Q: What does DFT-r2SCAN give for SrPtAuIn$_{2}$ in P4/nmm?
A: The density of states at the Fermi level with spin-orbit coupling is 0.47 per eV per atom.

Task: estimate the DFT-r2SCAN result for beta-Ba$_{3}$Ge$_{4}$.
Answer: E(VB) − E(VB−1) 0.00 eV